First-principles data

r2SCAN run on Ca₂LaGaO (space group No. 123) finished: Ca-3d N(EF) per eV per Ca atom = 0.18, La-5d N(EF) per eV per La atom = 0.29, La-4f N(EF) per eV per La atom = 0.023, Ga-4s N(EF) per eV per Ga atom = 0.001, Ga-4p N(EF) per eV per Ga atom = 0.095, O-2p N(EF) per eV per O atom = 0.002
r2SCAN run on LaRhAsF (space group No. 129) finished: La-5d N(EF) per eV per La atom = 0.35, La-4f N(EF) per eV per La atom = 0.092, Rh-4d N(EF) per eV per Rh atom = 0.40, As-4s N(EF) per eV per As atom = 0.004, As-4p N(EF) per eV per As atom = 0.23, F-2p N(EF) per eV per F atom = 0.014
r²SCAN+rVV10 run on Sr₂AgAu₄Sb₃ (space group No. 115) finished: Sr-4d N(EF) per eV per Sr atom = 0.40, Ag-4d N(EF) per eV per Ag atom = 0.033, Au-5d N(EF) per eV per Au atom = 0.084, Sb-5s N(EF) per eV per Sb atom = 0.021, Sb-5p N(EF) per eV per Sb atom = 0.34
r2SCAN run on La₅Ir₂Au₂ (space group No. 64) finished: La-5d N(EF) per eV per La atom = 1.16, La-4f N(EF) per eV per La atom = 0.12, Ir-5d N(EF) per eV per Ir atom = 0.22, Au-5d N(EF) per eV per Au atom = 0.083
r2SCAN run on TiPdAuZn (space group F-43m) finished: Ti-3d N(EF) per eV per Ti atom = 1.87, Pd-4d N(EF) per eV per Pd atom = 0.33, Au-5d N(EF) per eV per Au atom = 0.17, Zn-3d N(EF) per eV per Zn atom = 0.008
r2SCAN run on Zr4Co4Ge7 (space group I4/mmm) finished: Zr-4d N(EF) per eV per Zr atom = 0.57, Co-3d N(EF) per eV per Co atom = 0.76, Ge-4s N(EF) per eV per Ge atom = 0.014, Ge-4p N(EF) per eV per Ge atom = 0.13
r2SCAN run on Sc₁₁Zn₄In₉ (space group No. 65) finished: Sc-3d N(EF) per eV per Sc atom = 0.83, Zn-3d N(EF) per eV per Zn atom = 0.015, In-5s N(EF) per eV per In atom = 0.014, In-5p N(EF) per eV per In atom = 0.18
r2SCAN run on Y₁₂Cu₅Al (space group No. 71) finished: Y-4d N(EF) per eV per Y atom = 0.86, Cu-3d N(EF) per eV per Cu atom = 0.090, Al-3p N(EF) per eV per Al atom = 0.41
r2SCAN run on Sc3CuGa5 (space group P-62m) finished: Sc-3d N(EF) per eV per Sc atom = 0.73, Cu-3d N(EF) per eV per Cu atom = 0.18, Ga-4s N(EF) per eV per Ga atom = 0.093, Ga-4p N(EF) per eV per Ga atom = 0.23
r2SCAN run on MgZrAg₂ (space group No. 123) finished: Zr-4d N(EF) per eV per Zr atom = 1.22, Ag-4d N(EF) per eV per Ag atom = 0.063
r2SCAN run on Mg₂Co₅InB₂ (space group No. 127) finished: Co-3d N(EF) per eV per Co atom = 0.70, In-5s N(EF) per eV per In atom = 0.010, In-5p N(EF) per eV per In atom = 0.26, B-2p N(EF) per eV per B atom = 0.17
r2SCAN run on La2Ni3Sn5 (space group Ibam) finished: La-5d N(EF) per eV per La atom = 0.36, La-4f N(EF) per eV per La atom = 0.094, Ni-3d N(EF) per eV per Ni atom = 0.39, Sn-5s N(EF) per eV per Sn atom = 0.041, Sn-5p N(EF) per eV per Sn atom = 0.20
r2SCAN run on Fe₅Pt (space group No. 123) finished: Fe-3d N(EF) per eV per Fe atom = 0.50, Pt-5d N(EF) per eV per Pt atom = 0.22
r2SCAN run on Ba₃Au₂Ga₄ (space group No. 12) finished: Ba-5d N(EF) per eV per Ba atom = 0.51, Au-5d N(EF) per eV per Au atom = 0.087, Ga-4s N(EF) per eV per Ga atom = 0.036, Ga-4p N(EF) per eV per Ga atom = 0.63
r2SCAN run on Y₄ScMg₃ (space group No. 123) finished: Y-4d N(EF) per eV per Y atom = 1.30, Sc-3d N(EF) per eV per Sc atom = 1.31
r2SCAN run on Ho₂RhGe₂ (space group No. 12) finished: Ho-5d N(EF) per eV per Ho atom = 0.48, Rh-4d N(EF) per eV per Rh atom = 0.40, Ge-4s N(EF) per eV per Ge atom = 0.012, Ge-4p N(EF) per eV per Ge atom = 0.22
r2SCAN run on Nb₂PdSi₂ (space group No. 12) finished: Nb-4d N(EF) per eV per Nb atom = 0.39, Pd-4d N(EF) per eV per Pd atom = 0.082, Si-3p N(EF) per eV per Si atom = 0.048
r2SCAN run on Ti₄Pd₅Cu (space group No. 123) finished: Ti-3d N(EF) per eV per Ti atom = 0.93, Pd-4d N(EF) per eV per Pd atom = 0.19, Cu-3d N(EF) per eV per Cu atom = 0.056
r2SCAN run on B2 AgCd finished: Ag-4d N(EF) per eV per Ag atom = 0.028, Cd-4d N(EF) per eV per Cd atom = 0.005
r2SCAN run on HfZr₂Cu₃Al₃ (space group No. 38) finished: Hf-5d N(EF) per eV per Hf atom = 0.58, Zr-4d N(EF) per eV per Zr atom = 0.59, Cu-3d N(EF) per eV per Cu atom = 0.098, Al-3p N(EF) per eV per Al atom = 0.17
r2SCAN run on FeRh₂ (space group No. 141) finished: Fe-3d N(EF) per eV per Fe atom = 0.49, Rh-4d N(EF) per eV per Rh atom = 0.88
r2SCAN run on YFe4Si6 (space group I-42m) finished: Y-4d N(EF) per eV per Y atom = 0.016, Fe-3d N(EF) per eV per Fe atom = 0.069, Si-3p N(EF) per eV per Si atom = 0.012
r2SCAN run on YCoSi (space group No. 129) finished: Y-4d N(EF) per eV per Y atom = 0.54, Co-3d N(EF) per eV per Co atom = 0.44, Si-3p N(EF) per eV per Si atom = 0.26
r2SCAN run on Pt₅AgGe (space group No. 123) finished: Pt-5d N(EF) per eV per Pt atom = 0.69, Ag-4d N(EF) per eV per Ag atom = 0.21, Ge-4s N(EF) per eV per Ge atom = 0.069, Ge-4p N(EF) per eV per Ge atom = 0.31